Calculated properties

With HSE06 on r2SCAN geometries, we obtain for an O atom (bonded to 1 In, 1 Ga and 1 Zn; 2.95 Å from the defect) at an O vacancy (charge 0; the missing O was bonded to 1 In, 1 Ga and 1 Zn; nearest metals In at 1.5 Å, Zn at 1.7 Å, Ga at 2.7 Å, Zn at 2.9 Å and Zn at 3.5 Å) in amorphous InGaZnO4 of low density (4.75 g/cm³) (remark: such values missed their lab check; a learned potential made the glass; includes a lasting rearrangement of the glass) a ¹⁷O C_Q of 4.16 MHz. Calculations on an O atom (bonded to 3 In and 1 Zn; 3.48 Å from the defect) at interstitial H (charge +1; as a hydroxyl; nearest metals Zn at 2.4 Å, Zn at 2.5 Å, In at 2.6 Å, Zn at 2.7 Å and Zn at 3.0 Å) in a-In–Ga–Zn–O with cation ratio In:Ga:Zn = 1:3:2 with HSE06 on r2SCAN geometries (remark: such values missed their lab check; a learned potential made the glass; the sign means little, as η is near 1) yield a ¹⁷O C_Q of -2.41 MHz. Calculations on an O atom (bonded to 3 In and 1 Ga at 1.92 to 2.47 Å) in a-In–Ga–Zn–O with cation ratio In:Ga:Zn = 2:1:1 (defect-free, quenched sample 7) with r²SCAN (remark: such values missed their lab check; a learned potential made the glass) yield a ¹⁷O C_Q of -2.52 MHz and an EFG asymmetry parameter η of 0.83. With LAK on r2SCAN geometries, we obtain for an O atom (bonded to 3 In and 1 Zn; 3.25 Å from the defect) at interstitial H (charge +1; as a hydroxyl; nearest metals In at 2.6 Å, In at 2.7 Å, Zn at 2.7 Å, Zn at 2.8 Å and Zn at 3.0 Å) in amorphous In-Ga-Zn oxide (In:Ga:Zn = 2:1:2) (remark: such values missed their lab check; a learned potential made the glass) a ¹⁷O C_Q of 2.79 MHz. With LAK on r2SCAN geometries, we obtain for an O atom (bonded to 3 Ga; to 2 Ga without the defect; 2.27 Å from the defect) at interstitial H (charge -1; as H on metal; nearest metals Ga at 1.5 Å, Ga at 1.9 Å, Ga at 2.9 Å, Ga at 3.2 Å and Ga at 3.3 Å) in a-Ga<sub>2</sub>O<sub>3</sub> (remark: such values missed their lab check; a learned potential made the glass; usually not the lowest form at this charge) a ¹⁷O C_Q of 5.42 MHz. Calculations on an O atom (bonded to 3 Ga at 1.91 to 2.00 Å) in a-Ga-Zn-O (cation ratio Ga:Zn = 5:1) (defect-free, quenched sample 1) with HSE06 on r2SCAN geometries (remark: such values missed their lab check; a learned potential made the glass) yield a ¹⁷O C_Q of 3.33 MHz. Calculations on an O atom (bonded to 2 In and 2 Zn; to 3 In and 1 Zn without the defect; 2.02 Å from the defect) at an O vacancy (charge +2; the missing O was bonded to 2 In and 2 Zn; nearest metals Zn at 2.1 Å, In at 2.4 Å, In at 2.5 Å, Zn at 2.5 Å and In at 3.2 Å) in a-In–Ga–Zn–O with cation ratio In:Ga:Zn = 3:1:2 with HSE06 on r2SCAN geometries (remark: such values missed their lab check; a learned potential made the glass) yield a ¹⁷O C_Q of 2.23 MHz. Calculations on an O atom (bonded to 2 In and 2 Zn; 2.70 Å from the defect) at an O vacancy holding two H (charge 0; as two H on metals; the missing O was bonded to 2 In and 2 Zn; nearest metals Zn at 1.9 Å, In at 2.1 Å, In at 2.2 Å, Zn at 3.0 Å and Zn at 3.3 Å) in a-In-Zn-O (cation ratio In:Zn = 1:2) with LAK on r2SCAN geometries (remark: such values missed their lab check; a learned potential made the glass) yield a ¹⁷O C_Q of 2.33 MHz.